Task: estimate the r²SCAN+rVV10 result for the reaction O-H* + GaMe3 → O-GaMe2* + CH4 (first ligand exchange) on wurtzite ZnO(10-10), hydroxylated with 3.0 nm⁻² terminal OH, 3.0 nm⁻² bridging OH and 3.0 nm⁻² H2O (1.34 nm² cell).
Answer: q_Bader of the reacting H atom at the TS 0.42 e, q_Bader of the reacting Ga atom at the TS 1.48 e and q_Bader of the reacting C atom at the TS -0.46 e

Q: What does r²SCAN+rVV10 give for a single Si atom interacting with a perfect free-standing graphene monolayer (at the transition state for passing through) (remark: bonds of the sheet break open)?
A: The distance from the midplane of the sheet is 1.28 Å, the Bader net charge Q_Si is 1.95 e, the magnetic moment on Si within the projector augmented-wave sphere is 0.18 μB, the distance from the guest Si to the nearest C atom in the sheet is 1.82 Å, the maximum displacement magnitude u_max among sheet atoms is 1.89 Å and the substrate deformation energy is 12.91 eV.

Q: What does r²SCAN on HSE06 geometries give for Al on Si's site next to Ti on Hf's site in HfSiO4 (I41/amd) (charge +1, spin 1, about C1 symmetry, nucleus: O with 1 Al at 1.76 Å, 1 Ti at 1.95 Å and 1 Hf at 2.81 Å, 2.89 Å from the atom with the most spin) (remark: in a test radical the isotropic part was over 25% off the all-electron value)?
A: The ¹⁷O A_iso is -45.9 MHz and the ¹⁷O anisotropic HFCC A_aniso (A∥ = A_iso + 2A_aniso) is -43.5 MHz.

Q: What does ωB97M-V/C-PCM//B3LYP-D4 give for the reaction of HF with SiF2-O in the SiF2O(SiH2O)3 ring (cluster model of SiO2) in aqueous solution, breaking the Si-O bond (3 further explicit waters, etchant at 1 mol/L, associative path) (remark: this method missed its lab check)?
A: The Gibbs free energy of the product complex relative to the separated reactants at 25 °C is 31.7 kJ/mol.

Q: What does ωB97M-V/SMD//B3LYP-D4 give for aqueous-phase scission of the germanium–oxygen bond in Ge(OGeH3)2(OH)-OGeH3 (a molecular model for GeO2) by H3PO4 (3 further explicit waters, etchant at 1 mol/L, associative path) (remark: this method missed its lab check; the change with temperature is unreliable)?
A: The ΔG‡(80 °C, largest rise from reactants or any earlier minimum) is 54.7 kJ/mol, the log10 of the per-bond transition state theory rate in s⁻¹ at 80 °C in 1 M etchant is 4.8, the ΔG‡(160 °C, largest rise from reactants or any earlier minimum) is 75.3 kJ/mol and the log10 of the per-bond transition state theory rate in s⁻¹ at 160 °C in 1 M etchant is 3.9.

Q: What does rev-vdW-DF2 give for the band of the Si-O stretch of O bonded to Si and Sn (mixed with the Sn-O stretch of O bonded to Si and Sn; one mode per cell) at the reacting site after the step Sn-O-H* + HfCl4 → Sn-O-HfCl3* + HCl (earlier: SnCl4 binds at O-H and loses Cl as HCl, then H2O replaces the grafted group's Cl with OH, releasing HCl (three times)) on hydroxylated (101) face of α-cristobalite SiO2 with 4.9 OH nm⁻² present as single silanols (1.6 nm² cell) (remark: such values missed their lab check in r2SCAN+rVV10; the product may have lower forms)?
A: The harm. freq. is 983 cm^-1.

Q: What does r²SCAN give for C on Si's site with added H near the interface of pseudomorphic Si0.75Ge0.25 on Si(001) (3.4 Å into the Si0.75Ge0.25 from interface 1) (remark: one site in one model; not checked against measurements)?
A: The energy gain on capture of a free H atom (positive if bound) without change of the charge state 0 is 1.81 eV, the binding energy relative to an isolated H atom (positive if bound) with the Fermi level at the valence band maximum of Si0.75Ge0.25 is 1.81 eV, the H binding energy Eb (free-atom reference, positive if bound, EF at Si0.75Ge0.25 midgap) is 1.81 eV and the Eb vs. free H atom (EF = Ec of Si0.75Ge0.25, > 0 if bound) is 1.86 eV.

Task: estimate the B2GP-PLYP-D3(BJ)//ωB97X-D3(BJ) result for the gas-phase dissociative ionization e⁻ + Se(NEt2)(OH) → Se(OH) + NEt2⁺ (rearranged) + 2 e⁻ (remark: not checked against measurements).
Answer: minimum energy thermochemically required for the reaction at 0 K 7.30 eV

Q: What does r²SCAN give for a Zn atom (bonded to 5 O; 2.76 Å from the defect) at interstitial H (charge -1; as a hydroxyl; nearest metals Ga at 2.5 Å, Zn at 2.6 Å, Zn at 2.7 Å, Zn at 2.8 Å and Ga at 2.8 Å) in Ga-Zn-O in the amorphous phase (Ga:Zn at. ratio 1:2) (remark: not checked against measurements; a learned potential made the glass; metals trap two of the electrons, and in HSE06 such forms are almost never as stable as charge +1; without the cell's charged background, about 0.2 eV higher per unit of positive charge; with the core hole its sign may differ)?
A: The ΔEB(Zn 1s, initial state) with respect to the pristine-film Zn average is 0.12 eV and the initial-state Zn 1s core-level binding energy shift relative to the same atom in the defect-free structure is -0.07 eV.

Q: What does ωB97X-D3(BJ) give for the gas-phase TS for protolytic formation of Rh(CH3O)2F4 from Rh(CH3O)F5 and CH3OH with release of HF (quartet path)?
A: The imaginary frequency ν‡ (absolute value) is 135 cm^-1, the net Hirshfeld charge on the first reactant moiety is -0.30 e and the sum of atomic spin populations over the first reactant is 2.00.

Task: estimate the r²SCAN+rVV10 result for one adsorbed ruthenium atom at a step with a triangular microfacet (B type) on the (0001) surface of osmium (remark: this method missed its lab check on barriers; functionals disagree on its spin).
Answer: migration barrier on the upper terrace, by hopping 0.509 eV, ledge diffusion barrier, hopping at the foot of the step 0.701 eV, Ea for step descent by hopping (initial state at the upper step edge) 0.375 eV and Ehrlich–Schwöbel barrier via hopping (saddle-point energy at the step minus that on the terrace) -0.019 eV

Task: estimate the RPBE//r²SCAN+rVV10 result for the reaction Ca* + 2 F* + H2(g) → Ca vacancy + CaHF(g) + HF(g) at a top Ca atom (originally bonded to 7 F) on CaF2(111) (1.52 nm² cell) (remark: r2SCAN+rVV10 missed its lab check on which materials etch).
Answer: energy change of the overall reaction per etched atom 6.90 eV

Task: estimate the HSE06 result for Mg incorporated on the Zr sublattice (Mg_Zr) in monoclinic zirconium oxide (P21/c) (net spin 0 μB at charge 0 and 1 μB at charge -1) (remark: one charge is never the lowest (negative U); one vibration describes it poorly; the host also self-traps holes; such barriers missed their lab check, and real ones can be far lower).
Answer: hole capture barrier Eb (classical, CCD, initial charge state q = -1) 0.54 eV

Task: estimate the optB88-vdW on rev-vdW-DF2 geometries result for an ordered monolayer of C6H6O (R-OH → RO* + H*, R = phenyl, H* on a surface anion) on bare MgO(100) surface (remark: this kind of calculation missed its lab check; at one density or more, protons moved, so the layer isn't quite the equation's product).
Answer: packing density with the lowest energy per molecule among 3.25, 3.79 and 4.55 3.25 molecules/nm²

Q: What does RPBE//r²SCAN+rVV10 give for a neutral Ga atom on Si's site in clean Si(001)-(2×1) modelled with a four-dimer supercell (1.18 nm² cell) (remark: r2SCAN+rVV10 missed its lab check; includes a rearrangement of the surface; may include the trapping of the dopant's carrier)?
A: The E_seg(9→2), negative = favourable is -0.36 eV.

Q: What does transition-state theory with Eckart tunneling on ωB97M-V//ωB97X-D3(BJ) give for the gas-phase silylation TaH3Cp2 + SiH4 → TaH3(SiH3)Cp + CpH (remark: not checked against measurements)?
A: The decadic logarithm of the reaction rate constant in cm³ per molecule per second at 100 °C in the high-pressure limit is -43.4, the decadic logarithm of the reaction rate constant in cm³ per molecule per second at 200 °C in the high-pressure limit is -36.9, the decadic logarithm of the reaction rate constant in cm³ per molecule per second at 300 °C in the high-pressure limit is -32.8 and the decadic logarithm of the reaction rate constant in cm³ per molecule per second at 400 °C in the high-pressure limit is -29.9.

Task: estimate the optB86b-vdW on r²SCAN geometries result for Ca diffusion via vacancies in dititanium nitride (P42/mnm) (on Ti's site, paired with a vacancy of Ti) (remark: not checked against measurements; activation energies built on it missed their lab check).
Answer: migration energy along [001] 2.30 eV, upper bound on the 3D migration barrier 2.46 eV and energy of the highest solute–vacancy exchange transition state above the lowest-energy solute–vacancy pair 0.59 eV

Q: What does r²SCAN+rVV10 give for initially bare GaN(10-10), after replacing 2 N by 3 O at 3.0 places per nm² (0.99 nm² cell)?
A: The highest occupied energy level in the top half of the slab with respect to vacuum is -7.20 eV and the lowest unoccupied eigenvalue of the upper half of the slab, aligned to the vacuum level is -5.37 eV.

Q: What does r²SCAN give for an ordered substitutional alloy with C occupying 1/8 of the Al sites in aluminum nitride (P63mc) (wurtzite structure, neutral Al7CN8 cell of symmetry Cm, in tension along [0001], other stresses relaxed) (remark: the cell distorts with no load, and only one orientation of that was followed)?
A: The lateral strain in the [-12-10] direction at 1% elongation is -0.2 %, the lateral strain in the [-12-10] direction at 2.5% elongation is -0.5 %, the lateral strain in the [-12-10] direction at 5% elongation is -0.9 %, the lateral strain in the [-12-10] direction at 7.5% elongation is -1.3 %, the lateral strain in the [-12-10] direction at 10% elongation is -1.7 % and the lateral strain in the [-12-10] direction at 12.5% elongation is -1.9 %.

Q: What does r²SCAN give for Se-substituted GaSb (F-43m, 1.56% Se occupancy on the Sb site, 2.7×10²⁰ cm⁻³) (periodic array of neutral dopants, at the undoped r2SCAN+rVV10 lattice, no spin-orbit coupling) (remark: the same calculation in HSE06 missed its lab check; the sampled k-points may miss some valleys)?
A: The Fermi level position with respect to the valence band edge (EF − Ev) is 0.918 eV, the upward shift of the absorption onset energy is 0.444 eV, the m*_opt (electrons) is 0.155 mₑ and the ωp (unscreened) is 1.56 eV.

Task: estimate the HSE06 ΔSCF on r²SCAN geometries result for Mg on Hf's site next to Si on Hf's site in HfZrO4 (Pc) (polar orthorhombic phase, Hf and Zr in alternate (001) planes, charge -2, atom: Mg with 7 O at 2.03 to 2.46 Å, part of the defect) (remark: such values missed their lab check, which had only other elements; the frozen core may make Mg's shifts 10 to 20% too large).
Answer: Mg 2p XPS chemical shift vs. Mg on the Hf site (q = -2) 0.20 eV

Q: What does B2GP-PLYP-D3(BJ)//ωB97X-D3(BJ) give for gaseous CoEt(CO)4 (name: tetracarbonyl(ethyl)cobalt) (remark: not checked against measurements; spin-contaminated)?
A: The vertical detachment energy (VDE) of the structurally rearranged anion is 1.91 eV.

Q: What does r²SCAN give for diffusion of the pair of substitutional Ti and a vacancy on Si sites along the (110) twin boundary in MnP-type NiSi (remark: not checked against measurements)?
A: The migration barrier along [001] is 2.15 eV, the migration barrier along [1-10] is 2.15 eV, the minimum migration barrier over directions, relative to the bulk value is 0.99 eV and the migration barrier in the easiest direction minus the bulk's, plus the segregation energy is -0.54 eV.

Task: estimate the HSE06 (partly with r²SCAN force constants) + T-matrix result for the Cl interstitial (Cl_i) in c-boron phosphide (charge +1) (remark: not checked against measurements; from a small supercell, whose images affect the defect strongly).
Answer: lowest resonant phonon-scattering frequency, sharp or broad, from the scattering phase shifts 2.9 THz